First-principles data

According to GGA-PBEsol, NiMgO2 [I4_1/amd] (remark: not the ground state) has a heat of formation of -1.7 eV/atom. At the PET-OMat-S (machine-learned potential) level, RhRbTe2 [R-3m] shows a heat of formation of -0.6 eV/atom. At the GGA-PBEsol level, InNiPt2 [P4/mmm] shows a heat of formation of -0.3 eV/atom. At the r2SCAN+SOC level, Al2AgAu2La [P-3m1] (remark: doubtful: it includes the strain energy of another functional's geometry) shows a heat of formation of -0.7 eV/atom. At the GGA-PBEsol level, MnFeInGa [Pmmm] shows a heat of formation of 0.1 eV/atom. At the GGA-PBEsol level, Be3Sr3SbAs2H3 [R3] shows a heat of formation of -0.7 eV/atom. At the HSE level, MgCuO2 [Cmme] shows a heat of formation of -1.6 eV/atom. At the PET-OMAD-S (machine-learned potential) level, TlYK2I6 [R3] shows a heat of formation of -1.4 eV/atom. At the DFT-LDA level, LaZrBiO6 [P312] shows a heat of formation of -2.8 eV/atom. According to PET-MAD-S 1.6 (machine-learned potential), Ti5NbC3N3 [P3m1] has a heat of formation of -1.5 eV/atom. According to r2SCAN+SOC, AlPtRh2 [P4/mmm] has a heat of formation of -0.6 eV/atom. At the HSE level, Zn4PbS3Se2 [C2/m] (remark: doubtful: it includes the strain energy of another functional's geometry) shows a heat of formation of -0.6 eV/atom. At the MS-PBEl level, NaIr2 [Fd-3m] shows a heat of formation of 0.4 eV/atom. At the HSE level, Rb2CaMgBi2 [P-4m2] (remark: doubtful: it includes the strain energy of another functional's geometry) shows a heat of formation of -0.7 eV/atom. According to r²SCAN, GaCa2Ge [Amm2] has a heat of formation of -0.7 eV/atom. At the r²SCAN level, RuTi2NbN4 [P3m1] shows a heat of formation of -1.0 eV/atom. According to DFT-LDA, SnCaO2S [P4mm] (remark: doubtful: it includes the strain energy of another functional's geometry) has a heat of formation of -2.1 eV/atom. At the PET-OMat-S+D3(BJ) (machine-learned potential) level, Cs2GeCl5Br [I4mm] shows a heat of formation of -1.7 eV/atom. At the DFT-LDA level, HgZnSSe [Pmm2] shows a heat of formation of -0.5 eV/atom. At the HSE level, Nb2VAu [P4/mmm] (remark: doubtful: it includes the strain energy of another functional's geometry) shows a heat of formation of -0.1 eV/atom. According to MACE-MPA-0 (machine-learned potential), Hf4O [Pm-3m] has a heat of formation of -1.1 eV/atom. At the HSE level, Ti5TaSb2 [P-4m2] shows a heat of formation of -0.4 eV/atom. At the GGA-PBEsol level, LuSbO4 [P21/c] shows a heat of formation of -2.4 eV/atom. At the optB88-vdW level, HfGeTe [P4/nmm] shows a heat of formation of -0.7 eV/atom. At the MS2 level, WHf3Se5Te3 [P3m1] (remark: doubtful: it includes the strain energy of another functional's geometry) shows a heat of formation of -0.9 eV/atom. At the PET-OMat-S (machine-learned potential) level, Ni3PdCo2As3 [Amm2] shows a heat of formation of -0.2 eV/atom. According to TM, Cd3HgTe4 [Pm] (remark: doubtful: it includes the strain energy of another functional's geometry) has a heat of formation of -0.3 eV/atom. According to GGA-PBEsol, Al2Cu2STe3 [C2] has a heat of formation of -0.4 eV/atom. At the SevenNet-0 (machine-learned potential) level, InLa2Ge [Amm2] shows a heat of formation of -0.7 eV/atom. At the HSE level, CuTa3 [Cmmm] (remark: doubtful: it includes the strain energy of another functional's geometry) shows a heat of formation of 0.1 eV/atom. At the r2SCAN+SOC level, LaYPt2 [Amm2] shows a heat of formation of -1.3 eV/atom. According to optB88-vdW, SnCuRhTi [F-43m] has a heat of formation of -0.4 eV/atom.